* IrGaAl (space group F-43m): the learned potential PET-MAD energy above the crystal of the most stable alternative structure found, with both relaxed and evaluated by a machine-learned potential -59 meV atom⁻¹
* Zr5Pt3Cu (space group P63/mcm): the learned potential PET-MAD energy above the crystal of the most stable alternative structure found, with both relaxed and evaluated by a machine-learned potential -34 meV atom⁻¹
* K2VH7 (space group P3m1): the learned potential PET-OMATPES energy above the crystal of the most stable alternative structure found, with both relaxed and evaluated by a machine-learned potential -138 meV atom⁻¹
* K5IO6 (space group C2/m): the learned potential PET-MAD energy above the crystal of the most stable alternative structure found, with both relaxed and evaluated by a machine-learned potential 0.0 meV atom⁻¹